Simulation summary

RPBE ΔSCF on r2SCAN+rVV10 geometries predicts that a surface Mo atom (bonded to 10 Mo, and to Si and C of the adsorbate; 0.1 Å above the adsorbate-free surface's top heavy atom) beside the adsorbed product of the step SiMe3* → SiMe2* + Me* (earlier: SiMe3(NMe2) dissociates at its bond to NMe2) on uncovered (110) face of molybdenum (coverage 0.89 × 10¹⁴ cm⁻²) (remark: its lab check passed, but had no case like this; the product may have lower forms) has a BE(Mo 3d5/2) relative to the Fermi edge with single-line experimental calibration of 227.74 eV and a XPS chemical shift of Mo 3d5/2 from the substrate component of -0.16 eV.